DFT results

crystal; space group; method; magnetic moment [μB per atom]
WReO4; P21212; r²SCAN+U; 0.00